free-standing Hf0.5Zr0.5O2 slab (parent phase: tetragonal P42/nmc, orientation: (100), cation layers: 8), orientation given in the axes of a 3.6 × 3.6 × 5.2 Å cell, Hf planes alternating with Zr planes, 5 H2O per surface, in-plane cell area 37 Å² / one-shot HSE06 on r2SCAN+rVV10 orbitals and geometries (remark: the same calculation in r2SCAN+rVV10 missed its lab check) / surface energy (mean of both faces, relative to the crystal and free H2O at 0 K): -0.60 J/m2
slab model of the monoclinic ZrO2 (100) surface (P21/c, free-standing, 8 cation layers), clean surface / r2SCAN+rVV10 (remark: not checked against measurements) / surface energy (mean of both faces): 1.95 J/m2 / energy relative to the bulk monoclinic (P21/c) phase: 421.7 meV per cation / magnitude of the difference between its faces' vacuum levels: 0.00 eV
slab model of the monoclinic HfO2 (-101) surface (P21/c, free-standing, 8 cation layers), each surface carrying 1 added HCl per 35 Å² / LDA on r2SCAN+rVV10 geometries (remark: not checked against measurements) / surface energy (mean of both faces, relative to the crystal and free HCl at 0 K): 0.61 J/m2 / energy relative to the bulk monoclinic (P21/c) phase and free HCl at 0 K: 164.4 meV per cation / energy change from the bare film (per HCl taken up, negative if favorable): -2.395 eV
a free-standing (112) film of 6 cation layers cut from anatase (I41/amd) TiO2, with 3 H2O taken up on each face per 29 Å² cell / HSE06 on r2SCAN+rVV10 geometries (remark: the same calculation in r2SCAN+rVV10 missed its lab check) / surface energy (mean of both faces, relative to the crystal and free H2O at 0 K): -0.46 J/m2 / energy change from the bare film (per H2O taken up, negative if favorable): -0.810 eV
free-standing (0001) film of 12 cation layers cut from layered hexagonal (P63/mmc) AlN, 3.3 x 3.3 x 4.1 Å reference cell for hkl, uncovered surfaces / HSE06 on r2SCAN+rVV10 geometries (remark: not checked against measurements) / surface energy (mean of both faces): 0.88 J/m2 / energy relative to the bulk wurtzite (P63mc) phase: 313.8 meV per cation / energy of the crystal that it was cut from relative to the bulk wurtzite (P63mc) phase: 227.8 meV per cation / magnitude of the difference between its faces' vacuum levels: 0.00 eV